{"formula": "ScSbSe₂Te", "sg": "#160", "case": "two-dimensional structure, 3L", "xc": "optB88-vdW", "cleavage energy E_cl [J/m^2]": 0.49}
{"formula": "PbGeS₃", "sg": "#14", "case": "two-dimensional structure, 1L", "xc": "rev-vdW-DF2", "cleavage energy E_cl [J/m^2]": 0.40}
{"formula": "WSTe", "sg": "R3m", "case": "sheet, 3 layers", "xc": "PBE+D3(BJ)", "cleavage energy E_cl [J/m^2]": 0.86}
{"formula": "Sb₂Se₂Te", "sg": "#160", "case": "two-dimensional structure, 1L", "xc": "GGA-PBE", "remark": "doubtful: it includes the strain energy of another functional's geometry", "cleavage energy E_cl [J/m^2]": -0.02}